Calculated properties

Q: What does DFT (LDA) give for a sheet of 2H-WTe2 (P63/mmc) (4 layers)?
A: The electron affinity (EA) is 4.00 eV.

Q: What does DFT-PBE give for a (100)-oriented HfO2 surface (No. 29) (10.4 Å thick)?
A: The electron affinity (EA) is 3.10 eV.
In experiments on HfO2 (phase not stated), the electron affinity is 2.7 eV.